Task: estimate the r2SCAN+rVV10 result for Ta(NMe2)5 adsorbed on bare Ru(0001) (0.99 intact molecules per nm²) (remark: at best metastable, as a reacted form is lower in r2SCAN+rVV10).
Answer: shortest adsorbate–surface Ta–Ru distance 2.73 angstrom, shortest adsorbate–surface C–Ru distance 2.43 angstrom, shortest adsorbate–surface N–Ru distance 2.18 angstrom, shortest adsorbate–surface H–Ru distance 1.94 angstrom, maximum adsorption-induced Ta–N bond length change 0.276 angstrom and maximum adsorption-induced C–H bond length change 0.033 angstrom